Simulation summary

r2SCAN gives PdNiSi2 (001) in P2_1/m (5.9 Å thin film) a DOS within ~0.2 eV of E_F of 0.509 states/eV per atom.
RPBE gives Na2CuO2 (010) in Immm (6.8 Å thin film) a DOS within ~0.2 eV of E_F of 0.707 states/eV per atom and a largest local spin magnetic moment μ_spin of 0.000 μB.
LDA gives TiMoN2 in P-3m1 a DOS within ~0.2 eV of E_F of 0.270 states/eV per atom and an average Fermi velocity of 3.666 10⁵ m/s.
PBEsol predicts that GeSi2C2Sn (11-20) in P3m1 (7.0 Å thin film) has a DOS within ~0.2 eV of E_F of 0.436 states/eV per atom.